Computed values

| Crystal | Symmetry | Functional | Remark | Mean distance from the Au site to its 4 nearest neighbours [Å] |
|---|---|---|---|---|
| monoclinic MgAu₂SiS₂TeSe | Cc | r²SCAN | - | 2.661 |
| ScAuV2O7 | C2 | HSE06 | doubtful: two programs disagree under PBEsol | 2.412 |
| monoclinic Au₄CoSn₂S₇ | C2 | HSE06 | not the ground state | 2.763 |
| monoclinic Au₂CdSiS₃Te | Cm | HSE06 | - | 2.717 |